Relaxed structures from a DFT study of Be on Si's site at the Frank partial of interstitial type in Si (Fd-3m)

They can include metastable forms and reference structures, such as a clean host or a free molecule. Learned potentials proposed many of the starting structures, and made any amorphous part.

The defect in the dipole's cell (BeSi623, charge -1, net moment 1 μB), relaxed in r2SCAN:
624
Lattice="20.0514 -20.3168 -0.0005 20.2121 20.3168 -0.0013 0 0 15.3992" pbc="T T T"
Si 25.355 -12.394 0.018
Si 18.65 -9.756 0.017
Si 14.118 -9.16 0.004
Si 20.899 -9.007 0.036
Si 14.138 -6.768 0.041
Si 25.573 6.791 0.037
Si 18.799 9.02 0.036
Si 25.582 9.182 0
Si 21.048 9.77 0.014
Si 14.33 12.401 0.021
Si 25.371 -10.052 0.054
Si 27.655 -9.524 0.096
Si 27.65 -7.144 0.11
Si 20.932 -6.655 0.073
Si 29.91 -6.555 0.123
Si 23.212 -5.964 0.091
Si 16.374 -5.895 0.064
Si 23.278 -3.587 0.126
Si 16.392 -3.515 0.114
Si 25.566 -2.871 0.143
Si 11.802 -2.811 0.119
Si 18.673 -2.735 0.121
Si 21.058 2.749 0.118
Si 27.958 2.774 0.099
Si 23.34 3.526 0.104
Si 16.459 3.603 0.134
Si 23.34 5.908 0.058
Si 16.499 5.979 0.095
Si 9.776 6.559 0.128
Si 18.779 6.668 0.073
Si 12.041 7.141 0.115
Si 12.036 9.523 0.098
Si 14.32 10.057 0.056
Si 29.919 -4.159 0.181
Si 25.777 -0.46 0.187
Si 18.735 -0.364 0.184
Si 21.018 0.375 0.179
Si 14.17 2.894 0.163
Si 9.757 4.163 0.174
Si 14.181 0.473 0.276
Si 11.917 -0.295 0.425
Be 28.006 0.393 0.465
Si 8.293 -1.337 1.473
Si 31.369 1.378 1.528
Si 6.004 -1.134 1.599
Si 33.654 1.155 1.623
Si 35.799 -1.941 1.741
Si 33.681 -1.109 1.667
Si 5.946 1.127 1.656
Si 3.835 1.956 1.742
Si 37.793 1.98 1.738
Si 22.073 18.351 1.735
Si 19.73 -19.146 1.755
Si 17.552 -15.994 1.84
Si 6.383 -4.764 1.841
Si 8.502 -3.632 1.84
Si 31.178 3.679 1.837
Si 33.3 4.792 1.846
Si 22.124 16.01 1.836
Si 19.924 19.159 1.754
Si 24.113 -16.062 1.87
Si 19.748 -15.203 1.857
Si 26.44 -13.253 1.942
Si 13.08 -13.2 1.87
Si 19.751 -12.872 1.898
Si 15.263 -12.226 1.89
Si 21.986 -12.144 1.918
Si 15.275 -9.869 1.926
Si 10.809 -9.569 1.892
Si 17.504 -9.014 1.945
Si 10.857 -7.191 1.888
Si 33.319 -4.729 1.904
Si 35.614 -4.244 1.872
Si 6.359 4.739 1.897
Si 28.84 7.222 1.886
Si 22.197 9.03 1.942
Si 28.887 9.598 1.891
Si 24.424 9.892 1.921
Si 17.701 12.155 1.918
Si 24.429 12.249 1.886
Si 19.936 12.884 1.896
Si 26.612 13.228 1.865
Si 13.245 13.261 1.945
Si 19.929 15.216 1.855
Si 28.739 -10.443 2.026
Si 22.011 -9.808 1.958
Si 24.287 -9.181 1.981
Si 30.994 -7.493 2.034
Si 24.314 -6.817 2.013
Si 17.527 -6.651 1.985
Si 26.594 -6.197 2.038
Si 12.98 -6.029 1.97
Si 19.791 -5.876 2.001
Si 12.972 -3.593 2.033
Si 19.834 -3.511 2.039
Si 22.128 -2.781 2.049
Si 15.234 -2.735 2.045
Si 24.518 2.742 2.022
Si 19.898 3.527 2.037
Si 26.772 3.615 1.987
Si 19.923 5.892 1.999
Si 26.727 6.046 1.967
Si 13.109 6.206 2.043
Si 22.187 6.667 1.978
Si 15.39 6.826 2.017
Si 8.693 7.495 2.038
Si 15.409 9.19 1.982
Si 17.684 9.819 1.957
Si 10.953 10.444 2.026
Si 26.645 -3.791 2.064
Si 22.209 -0.404 2.086
Si 24.517 0.337 2.08
Si 17.586 0.421 2.114
Si 17.607 2.798 2.06
Si 10.793 3.155 2.134
Si 13.073 3.799 2.078
Si 28.917 -3.127 2.151
Si 15.315 -0.34 2.171
Si 28.837 -0.686 2.349
Si 10.875 0.717 2.426
Si 8.82 -0.067 3.336
Si 30.844 0.069 3.374
Si 5.024 -1.923 3.546
Si 32.531 -1.577 3.615
Si 7.144 1.596 3.577
Si 34.64 1.941 3.566
Si 20.745 -18.343 3.685
Si 2.868 -1.157 3.65
Si 36.815 -1.143 3.665
Si 2.832 1.156 3.666
Si 36.794 1.171 3.657
Si 18.905 18.356 3.681
Si 20.825 -16.001 3.777
Si 23.042 -15.263 3.798
Si 16.46 -15.227 3.772
Si 16.429 -12.905 3.811
Si 23.076 -12.95 3.84
Si 18.641 -12.098 3.827
Si 11.956 -10.228 3.818
Si 9.707 -6.536 3.803
Si 5.177 -4.212 3.756
Si 9.726 -4.146 3.788
Si 32.244 -3.868 3.828
Si 7.442 3.881 3.819
Si 29.961 4.176 3.788
Si 34.504 4.233 3.76
Si 29.986 6.565 3.803
Si 32.121 7.725 3.798
Si 27.74 10.256 3.816
Si 21.048 12.112 3.824
Si 27.783 12.619 3.796
Si 23.26 12.923 3.807
Si 16.61 12.96 3.841
Si 23.221 15.245 3.766
Si 16.636 15.274 3.799
Si 18.852 16.013 3.776
Si 25.356 -12.393 3.868
Si 25.373 -10.05 3.903
Si 18.651 -9.756 3.867
Si 27.657 -9.521 3.947
Si 14.117 -9.162 3.854
Si 20.899 -9.007 3.886
Si 14.138 -6.769 3.891
Si 20.929 -6.656 3.923
Si 23.208 -5.966 3.94
Si 16.374 -5.896 3.913
Si 27.9 2.822 3.947
Si 23.341 3.521 3.938
Si 23.339 5.906 3.904
Si 16.499 5.979 3.944
Si 18.779 6.668 3.921
Si 25.569 6.792 3.883
Si 18.799 9.02 3.885
Si 25.58 9.184 3.851
Si 12.037 9.523 3.947
Si 21.047 9.771 3.863
Si 14.321 10.056 3.906
Si 14.331 12.4 3.87
Si 27.657 -7.139 3.959
Si 29.921 -6.56 3.979
Si 29.934 -4.168 4.022
Si 23.261 -3.59 3.975
Si 16.393 -3.515 3.962
Si 25.548 -2.88 3.994
Si 11.801 -2.812 3.968
Si 18.674 -2.735 3.966
Si 18.742 -0.363 4.022
Si 21.032 0.375 4.004
Si 21.059 2.748 3.961
Si 14.17 2.893 4.012
Si 16.459 3.603 3.981
Si 9.757 4.162 4.024
Si 9.776 6.559 3.978
Si 12.041 7.141 3.964
Si 25.562 -0.455 4.088
Si 14.18 0.472 4.123
Si 27.831 0.289 4.243
Si 11.917 -0.295 4.273
Si 8.289 -1.337 5.324
Si 31.387 1.35 5.341
Si 6 -1.134 5.451
Si 33.736 -1.11 5.537
Si 5.941 1.127 5.508
Si 33.672 1.152 5.475
Si 19.734 -19.146 5.608
Si 35.841 -1.945 5.604
Si 3.829 1.955 5.595
Si 37.799 1.98 5.593
Si 22.07 18.352 5.584
Si 19.921 19.159 5.604
Si 24.112 -16.063 5.721
Si 17.554 -15.995 5.691
Si 19.749 -15.204 5.708
Si 13.079 -13.206 5.72
Si 19.752 -12.872 5.748
Si 15.262 -12.23 5.74
Si 10.808 -9.571 5.742
Si 10.856 -7.192 5.737
Si 6.381 -4.763 5.691
Si 35.621 -4.245 5.724
Si 8.501 -3.631 5.69
Si 31.186 3.651 5.687
Si 6.358 4.738 5.747
Si 33.302 4.785 5.695
Si 28.839 7.218 5.737
Si 28.886 9.596 5.74
Si 24.427 12.25 5.736
Si 19.936 12.884 5.746
Si 26.611 13.229 5.716
Si 19.93 15.216 5.705
Si 22.124 16.011 5.686
Si 26.44 -13.253 5.792
Si 21.986 -12.144 5.768
Si 15.274 -9.872 5.775
Si 22.011 -9.808 5.808
Si 24.286 -9.181 5.83
Si 17.502 -9.016 5.795
Si 17.523 -6.654 5.834
Si 12.979 -6.03 5.819
Si 33.327 -4.731 5.751
Si 19.922 5.891 5.848
Si 26.721 6.046 5.812
Si 22.185 6.665 5.825
Si 22.196 9.029 5.79
Si 15.41 9.189 5.832
Si 17.685 9.818 5.807
Si 24.422 9.893 5.771
Si 17.702 12.155 5.768
Si 13.25 13.259 5.796
Si 28.74 -10.443 5.875
Si 31 -7.498 5.887
Si 24.311 -6.817 5.863
Si 26.591 -6.199 5.886
Si 19.786 -5.879 5.851
Si 26.63 -3.79 5.916
Si 12.972 -3.593 5.882
Si 19.823 -3.515 5.889
Si 22.112 -2.786 5.902
Si 15.235 -2.735 5.893
Si 24.48 2.748 5.882
Si 17.606 2.797 5.907
Si 19.896 3.526 5.883
Si 26.739 3.606 5.866
Si 13.074 3.798 5.928
Si 13.11 6.205 5.892
Si 15.39 6.825 5.866
Si 8.693 7.495 5.887
Si 10.955 10.441 5.878
Si 28.907 -3.146 5.978
Si 22.145 -0.408 5.952
Si 15.316 -0.34 6.017
Si 17.587 0.421 5.956
Si 24.413 0.35 5.985
Si 10.793 3.154 5.983
Si 28.817 -0.705 6.267
Si 10.877 0.716 6.275
Si 8.822 -0.067 7.184
Si 30.855 0.082 7.205
Si 5.018 -1.922 7.398
Si 7.147 1.596 7.425
Si 34.642 1.942 7.422
Si 20.736 -18.344 7.544
Si 32.528 -1.581 7.452
Si 2.859 -1.157 7.504
Si 36.833 -1.141 7.53
Si 2.825 1.156 7.522
Si 36.795 1.172 7.511
Si 18.918 18.356 7.541
Si 20.823 -16.002 7.629
Si 23.042 -15.264 7.648
Si 16.46 -15.228 7.622
Si 5.176 -4.211 7.607
Si 9.727 -4.147 7.637
Si 29.965 4.167 7.636
Si 34.504 4.234 7.612
Si 32.12 7.721 7.647
Si 27.783 12.618 7.645
Si 23.219 15.246 7.617
Si 18.854 16.013 7.628
Si 23.075 -12.95 7.69
Si 16.428 -12.906 7.661
Si 25.355 -12.394 7.717
Si 18.641 -12.099 7.677
Si 11.955 -10.231 7.668
Si 18.649 -9.758 7.717
Si 14.116 -9.164 7.703
Si 20.898 -9.009 7.735
Si 14.136 -6.771 7.741
Si 9.707 -6.537 7.652
Si 32.244 -3.871 7.672
Si 7.443 3.881 7.668
Si 29.986 6.559 7.651
Si 25.565 6.789 7.734
Si 18.799 9.019 7.735
Si 25.579 9.183 7.698
Si 21.047 9.77 7.713
Si 27.739 10.254 7.665
Si 21.047 12.112 7.675
Si 14.334 12.399 7.721
Si 23.258 12.925 7.657
Si 16.612 12.958 7.692
Si 16.639 15.273 7.651
Si 25.372 -10.05 7.753
Si 27.657 -9.522 7.796
Si 27.654 -7.139 7.808
Si 20.925 -6.658 7.773
Si 29.918 -6.558 7.825
Si 23.204 -5.97 7.791
Si 16.371 -5.898 7.763
Si 23.249 -3.593 7.827
Si 16.388 -3.517 7.812
Si 25.535 -2.885 7.849
Si 11.802 -2.812 7.818
Si 18.667 -2.738 7.819
Si 21.044 2.75 7.815
Si 27.893 2.827 7.81
Si 23.322 3.53 7.8
Si 16.46 3.601 7.832
Si 23.332 5.911 7.757
Si 16.499 5.978 7.794
Si 9.777 6.558 7.827
Si 18.779 6.667 7.771
Si 12.042 7.138 7.814
Si 12.039 9.519 7.797
Si 14.322 10.055 7.756
Si 29.933 -4.159 7.869
Si 25.522 -0.461 7.949
Si 18.718 -0.365 7.878
Si 20.992 0.377 7.869
Si 14.172 2.893 7.862
Si 9.757 4.161 7.873
Si 14.184 0.472 7.973
Si 11.92 -0.295 8.123
Si 27.779 0.306 8.114
Si 8.291 -1.337 9.171
Si 31.37 1.351 9.196
Si 6.003 -1.134 9.298
Si 33.656 1.152 9.324
Si 33.716 -1.11 9.387
Si 5.946 1.127 9.356
Si 3.835 1.955 9.443
Si 22.066 18.352 9.443
Si 19.718 -19.146 9.468
Si 17.551 -15.996 9.544
Si 6.382 -4.763 9.54
Si 8.502 -3.631 9.539
Si 35.826 -1.943 9.455
Si 37.778 1.977 9.459
Si 31.182 3.653 9.542
Si 33.3 4.784 9.546
Si 22.123 16.011 9.538
Si 19.915 19.159 9.469
Si 24.113 -16.062 9.57
Si 19.747 -15.205 9.558
Si 26.44 -13.253 9.641
Si 13.077 -13.206 9.57
Si 19.749 -12.874 9.599
Si 15.26 -12.231 9.589
Si 21.984 -12.146 9.618
Si 15.272 -9.873 9.625
Si 10.808 -9.572 9.591
Si 17.501 -9.018 9.645
Si 10.856 -7.192 9.587
Si 33.325 -4.731 9.6
Si 35.619 -4.245 9.572
Si 6.359 4.738 9.597
Si 28.839 7.214 9.586
Si 22.196 9.03 9.642
Si 28.886 9.594 9.589
Si 24.422 9.894 9.62
Si 17.701 12.155 9.621
Si 24.428 12.251 9.584
Si 19.935 12.885 9.598
Si 26.611 13.229 9.564
Si 13.249 13.259 9.644
Si 19.929 15.217 9.558
Si 28.74 -10.445 9.723
Si 22.009 -9.81 9.657
Si 24.285 -9.184 9.68
Si 30.999 -7.499 9.732
Si 24.308 -6.821 9.713
Si 17.521 -6.656 9.685
Si 26.588 -6.204 9.736
Si 12.979 -6.03 9.669
Si 19.783 -5.881 9.701
Si 12.971 -3.593 9.733
Si 19.819 -3.518 9.741
Si 15.234 -2.735 9.745
Si 24.47 2.75 9.735
Si 19.894 3.527 9.741
Si 26.729 3.611 9.726
Si 19.921 5.892 9.7
Si 26.717 6.05 9.664
Si 13.11 6.205 9.743
Si 22.183 6.667 9.681
Si 15.391 6.825 9.717
Si 8.693 7.493 9.736
Si 15.41 9.189 9.683
Si 17.685 9.818 9.659
Si 10.955 10.439 9.724
Si 26.622 -3.796 9.767
Si 28.899 -3.153 9.828
Si 22.106 -2.788 9.755
Si 22.123 -0.41 9.803
Si 17.583 0.421 9.817
Si 24.382 0.351 9.839
Si 17.605 2.798 9.761
Si 10.794 3.154 9.833
Si 13.074 3.797 9.778
Si 15.314 -0.34 9.872
Si 28.802 -0.711 10.115
Si 10.878 0.716 10.124
Si 8.823 -0.068 11.033
Si 30.828 0.084 11.06
Si 5.026 -1.924 11.247
Si 32.504 -1.579 11.303
Si 7.148 1.596 11.275
Si 34.586 1.931 11.298
Si 20.747 -18.343 11.388
Si 2.87 -1.157 11.353
Si 36.796 -1.143 11.395
Si 2.834 1.155 11.368
Si 36.753 1.171 11.374
Si 18.891 18.358 11.399
Si 20.825 -16.001 11.479
Si 23.042 -15.264 11.498
Si 16.455 -15.232 11.473
Si 23.075 -12.951 11.54
Si 16.424 -12.909 11.511
Si 18.637 -12.101 11.527
Si 11.955 -10.229 11.517
Si 9.707 -6.537 11.501
Si 5.178 -4.213 11.456
Si 9.727 -4.146 11.487
Si 32.24 -3.873 11.519
Si 7.444 3.881 11.518
Si 29.96 4.167 11.489
Si 34.496 4.229 11.466
Si 29.986 6.56 11.503
Si 32.119 7.723 11.497
Si 25.579 9.186 11.546
Si 27.74 10.256 11.514
Si 21.048 12.112 11.525
Si 27.783 12.619 11.493
Si 23.261 12.923 11.507
Si 16.609 12.961 11.543
Si 23.221 15.244 11.467
Si 16.634 15.276 11.503
Si 18.849 16.014 11.479
Si 25.355 -12.395 11.567
Si 25.371 -10.052 11.602
Si 18.647 -9.76 11.566
Si 27.657 -9.527 11.644
Si 14.116 -9.163 11.553
Si 20.896 -9.011 11.585
Si 14.137 -6.77 11.591
Si 20.924 -6.66 11.623
Si 23.203 -5.973 11.641
Si 16.372 -5.897 11.614
Si 23.336 5.909 11.61
Si 16.499 5.979 11.645
Si 18.779 6.668 11.623
Si 25.566 6.795 11.587
Si 18.799 9.019 11.586
Si 12.037 9.522 11.648
Si 21.047 9.77 11.564
Si 14.32 10.056 11.606
Si 14.33 12.401 11.572
Si 27.653 -7.147 11.656
Si 29.917 -6.567 11.669
Si 29.932 -4.175 11.712
Si 23.249 -3.597 11.678
Si 16.39 -3.516 11.664
Si 25.534 -2.89 11.702
Si 11.802 -2.812 11.668
Si 18.671 -2.736 11.672
Si 18.728 -0.364 11.736
Si 21.009 0.376 11.737
Si 21.052 2.75 11.67
Si 27.881 2.836 11.67
Si 14.171 2.893 11.713
Si 23.333 3.526 11.666
Si 16.459 3.602 11.684
Si 9.758 4.162 11.723
Si 9.777 6.559 11.677
Si 12.042 7.14 11.664
Si 25.492 -0.465 11.788
Si 14.181 0.472 11.825
Si 27.736 0.308 11.944
Si 11.918 -0.295 11.974
Si 8.294 -1.337 13.022
Si 6.006 -1.134 13.149
Si 31.264 1.329 13.088
Si 5.947 1.127 13.206
Si 33.574 1.149 13.204
Si 19.729 -19.146 13.306
Si 35.772 -1.933 13.321
Si 33.644 -1.11 13.269
Si 3.836 1.956 13.292
Si 37.792 1.979 13.293
Si 22.073 18.351 13.286
Si 19.924 19.159 13.308
Si 24.114 -16.062 13.42
Si 17.552 -15.996 13.392
Si 19.747 -15.204 13.407
Si 13.074 -13.207 13.42
Si 19.749 -12.873 13.448
Si 15.258 -12.231 13.439
Si 10.809 -9.569 13.441
Si 10.857 -7.191 13.436
Si 6.383 -4.764 13.39
Si 35.61 -4.241 13.424
Si 8.502 -3.632 13.389
Si 31.166 3.654 13.403
Si 6.359 4.739 13.447
Si 33.29 4.782 13.393
Si 28.84 7.222 13.437
Si 28.887 9.598 13.437
Si 24.429 12.249 13.435
Si 19.936 12.884 13.447
Si 26.612 13.227 13.415
Si 19.929 15.216 13.406
Si 22.124 16.009 13.386
Si 26.44 -13.253 13.491
Si 21.984 -12.146 13.468
Si 15.273 -9.873 13.475
Si 22.009 -9.811 13.507
Si 24.284 -9.185 13.529
Si 17.502 -9.016 13.495
Si 17.524 -6.654 13.535
Si 12.98 -6.029 13.519
Si 33.317 -4.728 13.453
Si 26.722 6.05 13.509
Si 22.186 6.667 13.532
Si 22.197 9.03 13.492
Si 15.409 9.19 13.533
Si 17.684 9.819 13.508
Si 24.424 9.892 13.471
Si 17.701 12.155 13.469
Si 13.243 13.262 13.496
Si 28.739 -10.444 13.575
Si 30.993 -7.495 13.586
Si 24.309 -6.823 13.562
Si 26.59 -6.213 13.581
Si 19.788 -5.879 13.552
Si 26.631 -3.81 13.616
Si 12.972 -3.593 13.583
Si 19.828 -3.514 13.592
Si 22.119 -2.784 13.611
Si 15.234 -2.735 13.596
Si 24.506 2.743 13.591
Si 17.606 2.798 13.611
Si 19.897 3.527 13.592
Si 26.762 3.624 13.611
Si 13.073 3.799 13.628
Si 19.923 5.892 13.551
Si 13.109 6.206 13.593
Si 15.39 6.826 13.567
Si 8.693 7.494 13.587
Si 10.953 10.442 13.576
Si 28.91 -3.155 13.663
Si 22.17 -0.407 13.667
Si 15.315 -0.339 13.723
Si 24.454 0.339 13.736
Si 17.585 0.422 13.668
Si 10.793 3.155 13.683
Si 28.635 -0.755 13.942
Si 10.878 0.717 13.975
Si 8.823 -0.068 14.884
Si 30.651 0.108 14.994
Si 5.026 -1.924 15.096
Si 7.149 1.597 15.125
Si 34.622 1.942 15.114
Si 20.746 -18.343 15.234
Si 32.396 -1.566 15.177
Si 2.869 -1.157 15.2
Si 36.817 -1.142 15.224
Si 2.833 1.156 15.216
Si 36.779 1.172 15.204
Si 18.906 18.356 15.235
Si 20.825 -16.001 15.327
Si 23.042 -15.264 15.347
Si 16.456 -15.228 15.321
Si 5.178 -4.213 15.306
Si 9.727 -4.147 15.337
Si 29.94 4.199 15.339
Si 34.497 4.235 15.31
Si 32.123 7.732 15.348
Si 27.784 12.618 15.344
Si 23.221 15.244 15.316
Si 16.633 15.275 15.349
Si 18.85 16.013 15.326
Si 23.075 -12.95 15.39
Si 16.426 -12.905 15.36
Si 18.64 -12.098 15.376
Si 11.958 -10.224 15.367
Si 9.708 -6.537 15.352
Si 32.23 -3.873 15.377
Si 7.443 3.881 15.368
Si 29.995 6.575 15.352
Si 27.741 10.254 15.365
Si 21.049 12.112 15.374
Si 23.261 12.923 15.356
Si 16.609 12.96 15.391
